{"compound": "Ag1 Ba8 F8 Li3 Na4 Te8(001) surface", "space_group": "Pmm2", "method": "r²SCAN+rVV10", "surface energy per unit area [J/m²]": 0.6}
{"compound": "AgBi2O6", "space_group": "P42/mnm", "system": "(100) surface", "method": "PBEsol", "surface energy per unit area [J/m²]": 0.8}
{"compound": "ZnInSnN3", "space_group": "Cc", "system": "(110) surface", "method": "r²SCAN+rVV10", "surface energy per unit area [J/m²]": 1.7}
{"compound": "Ta2C", "space_group": "P63mc", "system": "(10-10) surface", "method": "PBEsol", "surface energy per unit area [J/m²]": 3.1}
{"compound": "bridgmanite (MgSiO3)", "space_group": "Pnma", "system": "(001) surface", "method": "r2SCAN", "surface energy per unit area [J/m²]": 1.1}
{"compound": "Cu2 Se4 Sn1 Sr1(100) surface", "space_group": "Ama2", "method": "r2SCAN", "surface energy per unit area [J/m²]": 0.5}
{"compound": "ZrNiSn", "space_group": "P-62m", "system": "(30-32) surface, no spin", "method": "r2SCAN", "surface energy per unit area [J/m²]": 1.4}
{"compound": "Ti8Co15Si8", "space_group": "F-43m", "system": "(100) surface", "method": "r2SCAN", "surface energy per unit area [J/m²]": 2.7}
{"compound": "Al19 Ir8 Li9(0001) surface", "space_group": "P-31m", "method": "r2SCAN", "surface energy per unit area [J/m²]": 1.3}
{"compound": "As2 Ge1 S2 Zn3(100) surface", "space_group": "P-4m2", "method": "r2SCAN", "remark": "may be polar", "surface energy per unit area [J/m²]": 0.6}
{"compound": "AgBi2CuCl8", "space_group": "P2/c", "system": "(010) surface", "method": "r2SCAN", "surface energy per unit area [J/m²]": 0.1}
{"compound": "Ac1 Cs1 Te4 Th2(0001) surface", "space_group": "R-3m", "method": "r2SCAN", "surface energy per unit area [J/m²]": 0.3}
{"compound": "Ge1 Na2 O4 Zn1(230) surface", "space_group": "Pc", "method": "r2SCAN", "remark": "may be polar", "surface energy per unit area [J/m²]": 0.8}
{"compound": "Al1 Cu2 Li2(0001) surface", "space_group": "R-3m", "method": "r2SCAN", "surface energy per unit area [J/m²]": 0.6}
{"compound": "B3 Li3 O9 Pr2(11-1) surface", "space_group": "P21/c", "method": "r2SCAN", "surface energy per unit area [J/m²]": 0.9}
{"compound": "Os1 Pd1 Re3 Ti5(101) surface", "space_group": "Pm", "method": "r2SCAN", "surface energy per unit area [J/m²]": 2.9}
{"compound": "Mg2CdS3", "space_group": "P3m1", "system": "(20-21) surface", "method": "r2SCAN", "surface energy per unit area [J/m²]": 0.6}
{"compound": "C2 In1 Zr4(10-11) surface", "space_group": "P63/mmc", "method": "r2SCAN", "surface energy per unit area [J/m²]": 1.9}
{"compound": "SnGe4Si5", "space_group": "I-4", "system": "(132) surface", "method": "r2SCAN", "remark": "may be polar", "surface energy per unit area [J/m²]": 1.3}
{"compound": "Gd4VO4Se3", "space_group": "P2/m", "system": "(001) surface", "method": "r2SCAN", "surface energy per unit area [J/m²]": 0.8}
{"compound": "N6 Ta1 Zr5(131) surface", "space_group": "C2/m", "method": "r2SCAN", "surface energy per unit area [J/m²]": 1.5}
{"compound": "Al2 Bi1 La1 O6(2-1-13) surface", "space_group": "R3", "method": "r2SCAN", "surface energy per unit area [J/m²]": 1.3}
{"compound": "Cs1 Ru1 S4 Sc4(0001) surface", "space_group": "R-3m", "method": "r2SCAN", "surface energy per unit area [J/m²]": 0.3}
{"compound": "Au1 Ca4 Sb2(112) surface", "space_group": "I-42d", "method": "r2SCAN", "surface energy per unit area [J/m²]": 0.6}